crystal; system; functional; remark; log10 of the reverse reaction rate per site in s⁻¹ at unit coverages and 300 °C
the reaction acac* + HI* → Hacac* + I* on Ru(0001); Hacac: acetylacetone (enol), acac: acetylacetonate; harmonic transition-state theory on RPBE//rev-vdW-DF2; -; -2.6
SiH2Cl(ads) → SiH2(ads) + Cl(ads) on the Mo(111) surface; -; harmonic transition-state theory on rev-vdW-DF2; "this method missed its lab check on barriers; no saddle was found on the path"; 6.1
surface decomposition of (CH3)3CN* to CH3C(CH2)(CH3)N* + H* on the Si termination of tetragonal-phase MoSi2(112); -; harmonic transition-state theory on RPBE//rev-vdW-DF2; the surface itself rearranges; -5.8
reaction B2* → 2 B* on Si-terminated C54-TiSi2(111); -; harmonic transition-state theory on RPBE//rev-vdW-DF2; "the surface itself rearranges; the saddle has no imaginary mode on a rigid slab; the barrier may be too low, as DFT didn't follow the whole path"; 1.4